## EuMn₂Sb₂ [P3̄m1]
hybrid DFT (HSE06) results
remark: not the ground state; doubtful
formation energy: -0.69 eV/atom

## Li₃WO₃F₃ [R3]
hybrid DFT (HSE06) results
remark: doubtful
CBM effective mass: 4.95 mₑ